Compound, System, Method, Remark, Change in formation energy at a hydrostatic volume change of -1.5% (charge 0) [meV], Change in formation energy at a hydrostatic volume change of +1.5% (charge 0) [meV], Change in formation energy at -2% biaxial strain in the (001) plane (charge 0) [meV], Change in formation energy at +2% biaxial strain in the (001) plane (charge 0) [meV], Change in formation energy at -1% strain under uniaxial stress along [100] (charge 0) [meV], Change in formation energy at +1% strain under uniaxial stress along [100] (charge 0) [meV]
cassiterite (stannic oxide), "tin-site cobalt (Co_Sn), ground-state configuration in each charge state", hybrid DFT (HSE06), the supercell may bias an open shell's anisotropy; not checked against measurements, -210, 196, -339, 269, -32, 32